r2SCAN predicts that C_{Si}-Vac_{Si} in 4H-SiC (4H polytype, charge -1, Cs symmetry, local vibrational mode: the highest of 3, mostly of atoms other than the defect's C, in a phonon gap) (remark: the ground state's spin is unsure) has a share of the mode's kinetic energy (on a C 1.68 Å from the defect's C, the higher in share of 2 such) of 0.36, a share of the mode's kinetic energy (on a C 1.68 Å from the defect's C, the lower in share of 2 such) of 0.18, a share of the mode's kinetic energy (on a nearby C) of 0.06, a share of the mode's kinetic energy (on a C 1.71 Å from the defect's C) of 0.05 and a share of the mode's kinetic energy (on the defect's C) of 0.04. r2SCAN gives B_{Ga}-H_{i} in GaN (charge +1, Cs symmetry, local vibrational mode: the 9th highest of 13, mostly of atoms other than the defect's H and B, in a phonon gap) a share of the mode's kinetic energy (on an N 1.52 Å from the defect's B, the highest in share of 3 such) of 0.41, a share of the mode's kinetic energy (on an N 1.52 Å from the defect's B, the 2nd highest in share of 3 such) of 0.38, a share of the mode's kinetic energy (on an N 1.01 Å from the defect's H) of 0.04 and a share of the mode's kinetic energy (on an N 1.52 Å from the defect's B, the 3rd highest in share of 3 such) of 0.02.